Calculated properties

Formula & Symmetry & Functional & Near-Fermi-level density of states (DOS, window half-width ≈ 0.4 eV) [states/eV per atom] \\
\hline
Ti2In5 & P4/mbm & PBEsol & 0.672 \\